DFT results

Crystal & Symmetry & Method & Result \\
\hline
Pa-Pt-Be compound PaPtBe & P6₃/mmc, hexagonal & r2SCAN meta-GGA & Im ε_inter at ħω = 3 eV 17; Im ε_inter at ħω = 5 eV 12 \\
Ag-Ga-Sn compound Ag₉Ga₂Sn & P4/mmm, tetragonal & r2SCAN meta-GGA & ratio of absorption cross-section to particle volume for a small sphere suspended in water at wavelengths of 400 to 700 nm 24 μm²/μm³; ratio of absorption cross-section to particle volume for a small sphere suspended in water at wavelengths of 700 to 1350 nm 1.3 μm²/μm³ \\